Calculated properties

An In atom (bonded to 4 O; to 5 O without the defect; 3.68 Å from the defect) at an O vacancy (charge 0; the missing O was bonded to 3 Ga; nearest metals Ga at 1.4 Å, Ga at 1.6 Å, Ga at 2.3 Å, In at 3.2 Å and In at 3.7 Å) in amorphous indium-gallium oxide (1:2 In:Ga) was studied in HSE06 on r2SCAN geometries (remark: such values missed their lab check, which had only other elements; a learned potential made the glass; includes a lasting rearrangement of the glass), where its quadrupole coupling C_Q of ¹¹⁵In equals -374 MHz.

Within LAK on r2SCAN geometries, an In atom (bonded to 6 O; 3.88 Å from the defect) at an O vacancy (charge 0; the missing O was bonded to 1 In and 2 Ga; nearest metals Ga at 1.5 Å, In at 2.1 Å, Ga at 2.1 Å, In at 3.0 Å and In at 3.5 Å) in amorphous indium-gallium oxide (2:1 In:Ga) (remark: such values missed their lab check, which had only other elements; a learned potential made the glass) is found to have a quadrupole coupling C_Q of ¹¹⁵In of -84 MHz.

An In atom (bonded to 5 O; 3.96 Å from the defect) at interstitial H (charge -1; as H on metal; nearest metals Ga at 1.6 Å, Zn at 1.8 Å, In at 2.5 Å, Zn at 2.7 Å and Ga at 3.1 Å) in amorphous mixed oxide of indium, gallium and zinc in the atomic proportions 4:1:1 was studied in LAK on r2SCAN geometries (remark: such values missed their lab check, which had only other elements; a learned potential made the glass; usually not the lowest form at this charge; includes a lasting rearrangement of the glass), where its quadrupole coupling C_Q of ¹¹⁵In equals 248 MHz.

An In atom (bonded to 6 O; 2.94 Å from the defect) at interstitial H (charge -1; as H on metal; nearest metals Ga at 1.7 Å, Zn at 1.7 Å, Ga at 2.4 Å, In at 2.9 Å and In at 2.9 Å) in amorphous mixed oxide of indium, gallium and zinc in the atomic proportions 3:2:1 was studied in r2SCAN meta-GGA (remark: such values missed their lab check, which had only other elements; a learned potential made the glass; usually not the lowest form at this charge), where its quadrupole coupling C_Q of ¹¹⁵In equals 189 MHz and its field-gradient asymmetry η equals 0.13.

Within r2SCAN meta-GGA, an In atom (bonded to 6 O; 2.57 Å from the defect) at interstitial H (charge +1; as a hydroxyl; nearest metals Zn at 2.3 Å, Zn at 2.3 Å, In at 2.5 Å, In at 2.6 Å and In at 2.7 Å) in amorphous In-Zn oxide (In:Zn = 5:1) (remark: such values missed their lab check, which had only other elements; a learned potential made the glass) is found to have a quadrupole coupling C_Q of ¹¹⁵In of -235 MHz and a field-gradient asymmetry η of 0.77.

An In atom (neighbours O at 2.09, 2.10, 2.11, 2.17 and 2.48 Å; H at 1.87 Å; nearest metal Zn at 3.21 Å; 1.87 Å from the defect) at an O vacancy holding two H (charge 0; as two H on metals; the missing O was bonded to 3 In and 1 Zn; nearest metals In at 2.0 Å, In at 2.1 Å, In at 2.4 Å, Zn at 2.7 Å and In at 3.3 Å) in amorphous indium-zinc oxide (2:1 In:Zn) was studied in LAK on r2SCAN geometries (remark: such values missed their lab check, which had only other elements; a learned potential made the glass), where its quadrupole coupling C_Q of ¹¹⁵In equals 210 MHz and its field-gradient asymmetry η equals 0.60.

An In atom (bonded to 5 O at 2.11 to 2.22 Å) in amorphous mixed oxide of indium, gallium and zinc in the atomic proportions 3:1:1 (undefected host, quenched structure no. 8) was studied in r2SCAN with semicore states (remark: such values missed their lab check, which had only other elements; a learned potential made the glass; the sign means little, as η is near 1), where its quadrupole coupling C_Q of ¹¹⁵In equals -250 MHz.

An In atom (bonded to 6 O; 3.51 Å from the defect) at an O vacancy holding one H (charge +1; as H on metal; the missing O was bonded to 4 In; nearest metals In at 2.3 Å, In at 2.4 Å, In at 2.5 Å, In at 2.6 Å and In at 3.5 Å) in amorphous In2O3 was studied in LAK on r2SCAN geometries (remark: such values missed their lab check, which had only other elements; a learned potential made the glass), where its quadrupole coupling C_Q of ¹¹⁵In equals -167 MHz.

Within LAK on r2SCAN geometries, an In atom (bonded to 5 O; 3.64 Å from the defect) at an O vacancy (charge +2; the missing O was bonded to 2 In and 1 Zn; nearest metals Zn at 1.9 Å, In at 2.2 Å, In at 2.3 Å, In at 3.2 Å and In at 3.5 Å) in amorphous In-Ga-Zn oxide (In:Ga:Zn = 10:1:1) (remark: such values missed their lab check, which had only other elements; a learned potential made the glass) is found to have a quadrupole coupling C_Q of ¹¹⁵In of -151 MHz.